We ran HSE06 hybrid DFT on C at the N position (site 2 of 4) in rhombohedral In2AlN3 (R3) (1 in every 24 substituted) (remark: doubtful: it includes the strain energy of another functional's geometry) and found that its substitutional energy is 4.0 eV. When a nanosheet of hexagonal NiCl2 (P6_3mc) (1 layer thick) is calculated with r2SCAN+rVV10+SOC, the directional harmonic mean hole mass ⟨1/m_h*⟩⁻¹ is 0.825 m_e, the largest local spin magnetic moment μ_spin is 1.564 μ_B and the largest orbital moment magnitude on any atom is 0.078 μ_B. We ran r2SCAN meta-GGA on a neutral Y vacancy in YScInN3 (P4/nmm) (48-atom cell, from the pure elements) and found that its ΔE_f is 9.5 eV. We ran r2SCAN meta-GGA on a neutral Zr vacancy (11-fold site) in Zr5Zn2Sn (Fmmm) (32-atom cell) and found that its mean density of states in a window of roughly ±0.4 eV centred on E_F is 1.153 states/eV per atom. When a neutral B interstitial in monoclinic TiNiSi4 (C2/m) (36-atom cell, μ_i = μ_i(pure element)) is calculated with DFT-LDA (remark: doubtful: it includes the strain energy of another functional's geometry), the ΔE_f is 0.4 eV. When HfTi3O8 (Immm) is calculated with r2SCAN meta-GGA, the lattice parameter a is 6.051 Å, the b is 6.561 Å and the cell length c is 6.613 Å. We ran DFT (PBEsol) on Ag at the Sr position (4-fold site) in orthorhombic SrHfO3 (Cmcm) (1 in every 8 substituted) and found that its net spin magnetization integrated over the cell is 1 μ_B and its largest local spin magnetic moment μ_spin is 0.314 μ_B. When Ti5In2Bi (I4/mmm) is calculated with PET-OMat-S (machine-learned potential) (remark: without LO-TO splitting), the maximum zone-center phonon frequency (no LO-TO splitting) is 233 cm⁻¹. We ran optB88-vdW on the (010) surface of Cd3ZnS3Se (Cm) (6.1 Å film) and found that its E_vac − E_VBM is 6.2 eV. When TaWIr6 (P4/mmm) is calculated with r2SCAN meta-GGA, the mean density of states in a window of roughly ±0.4 eV centred on E_F is 0.432 states/eV per atom. When orthorhombic Sc2ZnN(110) surface (Cmcm) (9.3-Å-thick slab) is calculated with HSE06 hybrid DFT (remark: doubtful: it includes the strain energy of another functional's geometry), the surface energy per unit area is 1.8 J/m². We ran r2SCAN meta-GGA on Mn at the Cr position in tetragonal Ta2CrB2 (P4/mbm) (1 in every 6 substituted) and found that its substitutional energy is 0.1 eV. When a neutral Se-on-S antisite defect (next to 2 Ta and 1 W) in orthorhombic Ta3WS6Se2 (Imm2) (24-atom cell, μ_i = μ_i(pure element)) is calculated with PET-OMAD-S (machine-learned potential) (remark: doubtful: it includes the strain energy of another functional's geometry), the ΔE_f is 0.5 eV. We ran DFT (PBEsol) on N substituting for O in Cs2OsO2F4 (I4/mmm) (1 in 8) (remark: doubtful: two programs disagree under PBEsol) and found that its largest local spin magnetic moment μ_spin is 0.712 μ_B. When MgLa2Zn4Si3 (P-4m2) is calculated with MACE-MPA-0 (machine-learned potential), the compression modulus is 73 GPa. We ran HSE06 hybrid DFT on monoclinic PtNi2(100) surface (C2/m) (11.6-Å-thick slab) (remark: doubtful: the cells may be in different spin or electronic states, so their differences needn't come from the stated change) and found that its E_vac − E_F is 4.4 eV. We ran HSE06 hybrid DFT on W3MoSe4Te4 (P-6m2) and found that its calculated widest DOS gap near the Fermi level E_F is 0.849 eV and its calculated electronic gap between occupied and empty levels is 0.849 eV. When La substituting for W in hexagonal WSi2 (P6222) (1 in 9) is calculated with SevenNet-0 (machine-learned potential), the substitutional energy is 0.9 eV. We ran HSE12 on a neutral Y monovacancy (next to 2 As, 1 Sb and 3 Se) in monoclinic Y4SbAsSe2 (P2/m) (supercell size: 32 atoms) and found that its mean density of states in a window of roughly ±0.4 eV centred on E_F is 0.239 states/eV per atom. When monoclinic Ba6PtAs2(010) surface (C2/m) (9.2-Å-thick slab) is calculated with r2SCAN meta-GGA, the mean density of states in a window of roughly ±0.2 eV centred on E_F is 0.653 states/eV per atom. We ran r2SCAN meta-GGA on Cs2Li2SeS (P-1) and found that its directional harmonic mean hole mass ⟨1/m_h*⟩⁻¹ is 1.442 m_e and its alloy formation enthalpy from the Cmcm parent compounds CsLiSe and CsLiS is 1.674 meV/atom. We ran DSH on Sn at the W position in tetragonal WO3 (P-42_1m) (1 in every 8 substituted) (remark: doubtful: the cells may differ in a second way, such as a distortion that only some of them made, so their differences needn't come from the stated change) and found that its calculated widest DOS gap near the Fermi level E_F is 1.956 eV. In experiments on undoped WO3 (P21/c), the band gap is 2.7 eV (indirect). When the (10-10) surface of Ti3TaSn2 (P-3m1) (4.0 Å film) is calculated with vdW-DF-C09, the E_vac − E_F is 4.2 eV. When a neutral Te monovacancy (site 2 of 2) in rhombohedral La8SnBi3Te4 (R-3m) (supercell size: 32 atoms) is calculated with HSEsol, the mean density of states in a window of roughly ±0.4 eV centred on E_F is 0.377 states/eV per atom.